Simulation summary

As5Cd2GaSSi2Zn (P1), (1-10)-oriented surface / r2SCAN / surface formation energy: 0.55 J m-2
TiMo2 intermetallic (P-3m1), (12-31)-oriented surface / r2SCAN+rVV10 / surface formation energy: 3.12 J m-2
MgTiNi2Bi2 intermetallic (I-42d), (102)-oriented surface, no spin / r2SCAN / surface formation energy: 1.19 J m-2
AlSb (aluminum antimonide) (Pm-3n), (110)-oriented surface / r2SCAN / surface formation energy: 0.39 J m-2
δ-InNi (Pm-3m), (211)-oriented surface, no spin / r2SCAN / surface formation energy: 1.14 J m-2
zinc beryllium selenide (ZnBe2Se3) (Imm2), (010)-oriented surface / r2SCAN / surface formation energy: 0.48 J m-2
Ir2Cu3 intermetallic (R-3m), (01-15)-oriented surface / PBEsol / surface formation energy: 2.06 J m-2
hexagonal tantalum disilicide, (0001)-oriented surface / r2SCAN / surface formation energy: 2.51 J m-2
tantalum rhenium boride (Ta7Re4B4) (Immm), (010)-oriented surface / r2SCAN / surface formation energy: 3.96 J m-2
potassium sodium arsenide (KNa2As) (Fm-3m), (210)-oriented surface / r2SCAN+rVV10 / surface formation energy: 0.51 J m-2
Cu2CdGeSeS3 (Cm), (001) surface / r2SCAN / surface formation energy: 0.36 J m-2
Be2PH (I-42d), (211) surface / r2SCAN (remark: perhaps lowered by a distortion) / surface formation energy: 0.17 J m-2